| Formula | Space group | Case | Theory | Result |
|---|---|---|---|---|
| As2Ca3P | P-62m | - | r2SCAN+rVV10 | lattice thermal conductivity along the least conductive direction at 300 K (dispersion-corrected r2SCAN) 4.48 W m⁻¹ K⁻¹; mean fractional phonon linewidth at T = 300 K from r²SCAN Boltzmann transport calculations 1.3 %; lattice thermal conductivity anisotropy κ_max/κ_min at 300 K (dispersion-corrected r2SCAN) 1.2; phonon mean free path at 50% cumulative lattice thermal conductivity at 300 K (BTE, r2SCAN) 43.1 nm; isotopically pure average lattice thermal conductivity at 300 K (r2SCAN, BTE) 4.77 W m⁻¹ K⁻¹; lattice contribution to the thermal conductivity at 300 K, maximized over direction (Boltzmann equation, r2SCAN functional) 5.26 W m⁻¹ K⁻¹ |
| IrRu | P-6m2 | - | r2SCAN | formation energy -0.03 eV atom⁻¹ |
| BaISbSe2 | P2_12_12_1 | - | r2SCAN+rVV10 | density ρ 5.28 g/cm^3; energy above the convex hull of competing phases 61 meV atom⁻¹; crystal binding energy relative to isolated atoms 3.60 eV atom⁻¹ |
| Br4HgLa2S2 | P-1 | temperature: 300 | Boltzmann equation in PET-MAD, on a structure that the potential relaxed and DFT didn't | MLIP-BTE fraction of phonon thermal conductivity arising from intermode tunneling at 300 K 17 %; fractional four-phonon scattering rate Γ4/Γ_tot of heat-carrying phonons at 300 K from the Boltzmann transport equation (BTE) using an ML interatomic potential 9 %; phonon mean free path at which the normalized cumulative κL reaches 0.5 (BTE with an MLFF, T = 300 K) 8.8 nm |
| K2Nb2O9W | P3m1 | - | r2SCAN | volume 13.3 Å^3/atom |
| Cl6Pb2Sr | P-62m | - | r2SCAN+rVV10 | density ρ 5.28 g/cm^3; energy above the convex hull of competing phases 11 meV atom⁻¹; crystal binding energy relative to isolated atoms 3.72 eV atom⁻¹ |
| CsZnSb2 | P21/c | - | HSE06 | calculated Eg 0.80 eV |
| AlGePd2 | Fm-3m | - | r2SCAN | density ρ 8.80 g/cm^3; energy above the convex hull of competing phases 176 meV atom⁻¹; crystal binding energy relative to isolated atoms 4.41 eV atom⁻¹; DOS at the Fermi level 0.29 per eV per atom |
| YP12I3 | P-1 | - | r2SCAN+rVV10 | lightest principal electron mass 0.17 m_0; electron effective mass in the heaviest direction 1.24 m_0; electron effective mass for density of states calculations 0.44 m_0; energy of the next band above the CBM at the same k-point, relative to the CBM 0.20 eV; smallest vertical gap to the next band up among states near the conduction band edge 0.10 eV; energy of the lowest opposite-spin conduction state above the conduction band minimum 0.00 eV |
| LiTlTe2 | I-42d | - | r2SCAN | ε_inf 8.71 |
| Ra2Pd2Cd | Immm | - | r2SCAN | formation energy -0.44 eV atom⁻¹ |
| Sr3Pd2O5 | Immm | - | r2SCAN+rVV10 | formation energy -2.15 eV atom⁻¹ |